Simulation summary

| Formula | Space group | Theory | Result | observed |
|---|---|---|---|---|
| Ga5Cu3Ca | #63 | r²SCAN | shortest Cu–Ga distance 2.36 Å; shortest Ca–Cu distance 3.26 Å | - |
| TiFeIrAl | F-43m | r2SCAN shifted to the HSE06 gap | zero-frequency electronic refractive index 4.47; ε∞ 19.9; index of refraction n for 589 nm light 5.57; direct-transition absorption onset at α = 1 × 10⁴ cm⁻¹ 1.75 eV; theoretical offset of the absorption onset above the band gap 0.14 eV; direct-transition absorption onset at α = 10 × 10⁴ cm⁻¹ 1.95 eV | - |
| CuHg2GaS4 | I-4 | r²SCAN | occupation n_4p per Ga atom 1.7; occupation n_3p per S atom 4.9; normalized first moment of the occupied S 3p projected density of states about the VBM -3.60 eV | - |
| benitoite-type TlGe3TaO9 | - | r²SCAN | electron mass m* in the basal (ab) plane 2.6 m_0; electron m* (∥ c) 0.60 m_0 | - |
| Ca8Zn4Ge5Si3O28 | P1 | r²SCAN | density of states effective mass for electrons 0.43 m_0; conduction-band effective DOS at 300 K 7.1e+18 cm⁻³; energy difference between the first and second conduction bands 1.65 eV; mh* 7.4 m_0; mh* (DOS) 6.3 m_0; VB effective density of states at 300 K 3.9e+20 cm⁻³ | - |
| LiBr·H2O | Cmcm | r²SCAN | G-modulus 14.6 GPa; Young modulus 36.8 GPa; Poisson's ratio 0.26; mass density 2.75 g/cc; incompressibility K 25.6 GPa; Ranganathan–Ostoja-Starzewski anisotropy index 0.10 | LiBr(H2O) (phase not stated): density = 2.51 g/cm³ |
| VRb3Cs3Br8 | #166 | r2SCAN+U+rVV10 | VB effective density of states at 300 K 1.2e+21 cm⁻³; spacing between the uppermost valence band and the next one of like spin 0.00 eV; energy separation between the spin-up and spin-down valence-band maxima 1.62 eV | - |
| C18H12Br2N2Pd | #2 | r2SCAN+SOC | valence-band spin-splitting energy 0.00 meV; valence-band spin-splitting coefficient α 0.00 eV Å; conduction band spin-splitting energy 0.00 meV; spin-splitting coefficient α for conduction electrons 0.00 eV Å | - |
| HfAg2Ba2Se5 | #12 | r2SCAN+rVV10 | occupation n_4d per Ag atom 9.9; normalized first moment of the occupied Ag 4d projected density of states about the VBM -3.86 eV; occupation n_5p per Ba atom 6.0; normalized first moment of the occupied Ba 5p projected density of states about the VBM -12.86 eV; occupation n_5d per Hf atom 2.6; occupation n_4p per Se atom 5.0 | - |
| WAc2LiO6 | #14 | r2SCAN+U | electron effective mass me* along the b direction 3.5 m_0; me* (22° from c*) 4.4 m_0; electron effective mass at 13° from [10−1] 6.8 m_0 | - |
| Sr3Cu2Zn2Sb4 | P-3m1 | r2SCAN+rVV10 | mass density 5.81 g/cc | - |
| Sr3AlSb3 | Cmce | r2SCAN+rVV10 | density of states effective mass for electrons 0.48 m_0; conduction-band effective DOS at 300 K 8.3e+18 cm⁻³; energy difference between the first and second conduction bands 0.25 eV; mh* 0.70 m_0; mh* (DOS) 0.88 m_0; VB effective density of states at 300 K 2.1e+19 cm⁻³ | - |
| Zn7Ag5Sr | #44 | r²SCAN | ε1 at 633 nm -19; imaginary part of the dielectric function at 633 nm 9.3 | - |
| FeNi5 | C2/m | r²SCAN | bulk modulus B0 212 GPa | - |
| PdPt2B | Imma | r²SCAN | shortest Pd–B distance 2.04 Å; shortest Pt–B distance 2.13 Å | - |
| YIn7 | Fm-3m | r²SCAN | small-sphere absorption in water over the 400–700 nm range 8.4 μm²/μm³; small-sphere absorption in water over the 700–1350 nm range 1.7 μm²/μm³ | - |
| MnSrTl2Cl6 | #148 | r2SCAN+U+rVV10 | average atomic basin volume of thallium from Bader analysis 33.0 Å3; average atomic basin volume of strontium from Bader analysis 18.4 Å3; average atomic basin volume of manganese from Bader analysis 11.1 Å3; average atomic basin volume of chlorine from Bader analysis 31.6 Å3 | - |
| Zr2YCa3N6 | #12 | r²SCAN | stiffness matrix element C11 311 GPa; stiffness matrix element C12 92.6 GPa; stiffness matrix element C13 77.6 GPa; stiffness matrix element C22 311 GPa; stiffness matrix element C23 77.5 GPa; stiffness matrix element C33 286 GPa | - |
| In2Sr3F12 | #127 | r²SCAN | basal-plane hole effective mass 40 m_0; hole effective mass along the c axis 14 m_0 | - |
| Zn5RuLa6 | #71 | r²SCAN | hyperbolic bandwidth 0.00 eV; average interband dielectric loss factor ε″ over the 800–2500 nm band 39 | - |
| VNiFrF6 | #74 | r2SCAN+U | cell volume per atom 16 Å^3/atom | - |
| DyCsS2 | #194 | r2SCAN+rVV10 | G-modulus 28.8 GPa; Young modulus 72.0 GPa; Poisson's ratio 0.25; mass density 5.25 g/cc; incompressibility K 48.2 GPa; Ranganathan–Ostoja-Starzewski anisotropy index 0.03 | - |
| MgZn2-type Re2Y | - | r²SCAN | average atomic basin volume of yttrium from Bader analysis 13.9 Å3; average atomic basin volume of rhenium from Bader analysis 20.9 Å3 | - |
| HfRhPdGa | I-4m2 | r²SCAN | stiffness matrix element C11 214 GPa; stiffness matrix element C12 192 GPa; stiffness matrix element C13 152 GPa; stiffness matrix element C33 276 GPa; stiffness matrix element C44 71.7 GPa; stiffness matrix element C66 142 GPa | - |
| IrMg2Ca | #62 | r²SCAN | N(EF) including spin-orbit coupling 0.41 per eV per atom; binding energy per atom relative to free atoms (SOC included) 3.35 eV/atom | - |
| DyGdCCl2 | #156 | r2SCAN+rVV10 | density of states effective mass for electrons 0.86 m_0; conduction-band effective DOS at 300 K 2e+19 cm⁻³; energy separation to the next conduction band of the same spin 3.46 eV; E_CBM(opposite spin) − E_CBM 0.36 eV; mh* 1.4 m_0; mh* (DOS) 6.0 m_0 | - |
| Mg4Al3 | P6/mmm | r²SCAN | G-modulus 24.0 GPa; Young modulus 63.0 GPa; Poisson's ratio 0.31; mass density 2.13 g/cc; incompressibility K 54.4 GPa; Ranganathan–Ostoja-Starzewski anisotropy index 0.73 | Mg4Al3 (phase not stated): density = 2.15 g/cm³ |
| Ba2IrSnN | P4/mmm | r2SCAN+rVV10 | wavelength of the dip in reflectivity 470 nm; reflectivity at the dip 38 % | - |
| Na2I3Br6 | #15 | r2SCAN+rVV10 | shortest I–Br distance 2.68 Å; shortest Na–Br distance 2.89 Å | - |
| HfAu4Ga | Cmmm | r²SCAN | distance between nearest gold atoms 2.84 Å; shortest Au–Ga distance 2.85 Å; shortest Hf–Au distance 2.85 Å | - |
| Ag6Cu | #12 | r²SCAN | plasma frequency ωp 8.54 eV; rms Fermi velocity ⟨v_F²⟩^(1/2) 13.3 ×10⁵ m/s; electrical resistivity times electron MFP 9.19 ×10⁻¹⁶ Ω m²; lowest Drude plasma frequency 8.37 eV; plasma frequency along the direction where it is highest 8.72 eV; ρλ product along the best axis 8.97 ×10⁻¹⁶ Ω m² | - |
| Pb3RaCl8 | #221 | r2SCAN+rVV10 | highest zero-field quadrupole resonance frequency of the Cl nuclei 3.91 MHz | - |